Computed values

At the r2SCAN level, TmRhB₄ (space group #55) shows a 450 nm reflectance of 43 %, a 550 nm reflectance of 41 %, a 633 nm reflectance of 42 % and a 650 nm reflectance of 42 %. At the r2SCAN level, InLa$_2$Sc (space group I4/mmm, No. 139) shows a 450 nm reflectance of 63 %, a 550 nm reflectance of 63 %, a 633 nm reflectance of 63 % and a 650 nm reflectance of 63 %. At the r2SCAN level, BaCu4As2 (space group R-3m) shows a 450 nm reflectance of 43 %, a 550 nm reflectance of 47 %, a 633 nm reflectance of 47 % and a 650 nm reflectance of 46 %. According to r2SCAN, HfSi$_2$Ti (space group P2$_1$/m, No. 11) has a 450 nm reflectance of 45 %, a 550 nm reflectance of 47 %, a 633 nm reflectance of 50 % and a 650 nm reflectance of 51 %. According to r2SCAN, AsPd$_6$Sn$_2$ (space group P-62m, No. 189) has a 450 nm reflectance of 52 %, a 550 nm reflectance of 60 %, a 633 nm reflectance of 62 % and a 650 nm reflectance of 62 %. According to r2SCAN, Ga$_3$Mg$_2$Pd$_2$ (space group C2/m, No. 12) has a 450 nm reflectance of 60 %, a 550 nm reflectance of 63 %, a 633 nm reflectance of 64 % and a 650 nm reflectance of 64 %. At the r2SCAN level, Sr4TlSn3 (space group Pmm2) shows a 450 nm reflectance of 47 %, a 550 nm reflectance of 49 %, a 633 nm reflectance of 43 % and a 650 nm reflectance of 42 %. According to r2SCAN, GaPt$_2$Sc$_3$ (space group P4/mmm, No. 123) has a 450 nm reflectance of 39 %, a 550 nm reflectance of 48 %, a 633 nm reflectance of 55 % and a 650 nm reflectance of 56 %. According to r²SCAN+rVV10, Ba2Pd2SbAs (space group P-6m2) has a 450 nm reflectance of 37 %, a 550 nm reflectance of 46 %, a 633 nm reflectance of 43 % and a 650 nm reflectance of 43 %. According to r2SCAN, O$_6$Pt$_3$Y (space group Cmmm, No. 65) has a 450 nm reflectance of 32 %, a 550 nm reflectance of 31 %, a 633 nm reflectance of 34 % and a 650 nm reflectance of 33 %. At the r2SCAN level, Al$_2$Cu$_4$MnSc (space group P4/mmm, No. 123) shows a 450 nm reflectance of 39 %, a 550 nm reflectance of 47 %, a 633 nm reflectance of 59 % and a 650 nm reflectance of 61 %. At the r2SCAN level, Y3Cu2Ag3 (space group P-62m) shows a 450 nm reflectance of 48 %, a 550 nm reflectance of 48 %, a 633 nm reflectance of 54 % and a 650 nm reflectance of 54 %. At the r2SCAN level, MgRu$_6$Sc$_5$ (space group Immm, No. 71) shows a 450 nm reflectance of 40 %, a 550 nm reflectance of 28 %, a 633 nm reflectance of 51 % and a 650 nm reflectance of 58 %. According to r2SCAN, La$_3$Si$_2$Zn$_2$ (space group C2/m, No. 12) has a 450 nm reflectance of 49 %, a 550 nm reflectance of 51 %, a 633 nm reflectance of 51 % and a 650 nm reflectance of 50 %. According to r2SCAN, Ag$_4$CaMg$_2$Sr (space group R-3m, No. 166) has a 450 nm reflectance of 73 %, a 550 nm reflectance of 75 %, a 633 nm reflectance of 76 % and a 650 nm reflectance of 76 %. At the r2SCAN level, Mg$_4$PdSn (space group C2/c, No. 15) shows a 450 nm reflectance of 69 %, a 550 nm reflectance of 68 %, a 633 nm reflectance of 69 % and a 650 nm reflectance of 69 %. At the r2SCAN level, Ag$_6$LaY$_2$ (space group P6/mmm, No. 191) shows a 450 nm reflectance of 48 %, a 550 nm reflectance of 64 %, a 633 nm reflectance of 72 % and a 650 nm reflectance of 74 %. According to r2SCAN, GaGe$_4$Pt$_3$Sr$_2$ (space group P-4m2, No. 115) has a 450 nm reflectance of 49 %, a 550 nm reflectance of 60 %, a 633 nm reflectance of 57 % and a 650 nm reflectance of 57 %. According to r2SCAN, Al$_2$Mg$_6$Zn (space group P-62m, No. 189) has a 450 nm reflectance of 85 %, a 550 nm reflectance of 83 %, a 633 nm reflectance of 83 % and a 650 nm reflectance of 83 %. According to r2SCAN, Pd$_2$PtRh (space group P4/mmm, No. 123) has a 450 nm reflectance of 69 %, a 550 nm reflectance of 74 %, a 633 nm reflectance of 75 % and a 650 nm reflectance of 75 %. According to r2SCAN, NbZnGa (space group Amm2) has a 450 nm reflectance of 49 %, a 550 nm reflectance of 56 %, a 633 nm reflectance of 53 % and a 650 nm reflectance of 52 %. According to r2SCAN, Rb2LaF6 (space group P-62m) has a 450 nm reflectance of 3 %, a 550 nm reflectance of 2 %, a 633 nm reflectance of 2 % and a 650 nm reflectance of 2 %. According to r2SCAN, NiPd$_6$Ta$_2$ (space group Fmmm, No. 69) has a 450 nm reflectance of 57 %, a 550 nm reflectance of 57 %, a 633 nm reflectance of 57 % and a 650 nm reflectance of 57 %. According to r2SCAN, Ag$_2$AuBa (space group R3m, No. 160) has a 450 nm reflectance of 45 %, a 550 nm reflectance of 56 %, a 633 nm reflectance of 59 % and a 650 nm reflectance of 60 %. At the r2SCAN level, PdPtZn$_3$ (space group Cmcm, No. 63) shows a 450 nm reflectance of 54 %, a 550 nm reflectance of 62 %, a 633 nm reflectance of 67 % and a 650 nm reflectance of 68 %. According to r2SCAN, HfMn (space group Pm-3m, No. 221) has a 450 nm reflectance of 36 %, a 550 nm reflectance of 31 %, a 633 nm reflectance of 37 % and a 650 nm reflectance of 41 %. At the r2SCAN level, RhCuZn2 (space group P4/mmm) shows a 450 nm reflectance of 50 %, a 550 nm reflectance of 50 %, a 633 nm reflectance of 48 % and a 650 nm reflectance of 48 %. At the r2SCAN level, B$_3$HfV (space group Cmcm, No. 63) shows a 450 nm reflectance of 50 %, a 550 nm reflectance of 50 %, a 633 nm reflectance of 53 % and a 650 nm reflectance of 53 %. According to r2SCAN, Ag$_3$Mg$_4$Rh (space group P4/mmm, No. 123) has a 450 nm reflectance of 70 %, a 550 nm reflectance of 67 %, a 633 nm reflectance of 74 % and a 650 nm reflectance of 75 %. At the r2SCAN level, Mg6CuIn2 (space group P-62m) shows a 450 nm reflectance of 80 %, a 550 nm reflectance of 79 %, a 633 nm reflectance of 81 % and a 650 nm reflectance of 81 %. At the r2SCAN level, Ge$_2$Ni$_3$Y$_2$ (space group C2/m, No. 12) shows a 450 nm reflectance of 43 %, a 550 nm reflectance of 53 %, a 633 nm reflectance of 50 % and a 650 nm reflectance of 51 %. At the r2SCAN level, Ca$_2$Mg$_7$ (space group R-3m, No. 166) shows a 450 nm reflectance of 74 %, a 550 nm reflectance of 76 %, a 633 nm reflectance of 78 % and a 650 nm reflectance of 78 %.